Calculated properties

At the DFT (LDA) level, ZrWC in #156 (remark: doubtful: it includes the strain energy of another functional's geometry) shows an energy of formation of -0.38 eV/atom.